Task: estimate the r2SCAN + spin-orbit coupling result for hole transport in Ba$_{2}$Cu$_{2}$HfSe$_{5}$ (space group C2/m) (remark: The undoped crystal's own electrons and holes change the coefficient by 10 μV/K or more up to 10¹⁸ per cm³ at 300 K, up to 10¹⁹ at 600 K and up to 10²⁰ at 900 K, and the second set's often at heavier doping and lower temperature too. Those values, of which some even have their sign reversed, hang on the gap, and on giving electrons and holes the same relaxation time. r2SCAN usually makes a gap too narrow. HSE06 gives these bands a gap of 0.67 eV).
Answer: thermopower at 600 K for a doping level of 1e+18 cm⁻³ -61 uV/K, thermopower at 600 K for a doping level of 1e+19 cm⁻³ 118 uV/K, thermopower at 600 K for a doping level of 1e+20 cm⁻³ 198 uV/K and thermopower at 600 K for a doping level of 1e+21 cm⁻³ 93 uV/K

Task: estimate the r2SCAN result for YSc(BO$_{3}$)$_{2}$ (space group R-3).
Answer: wavenumber of the highest-lying longitudinal polar phonon 1380 1/cm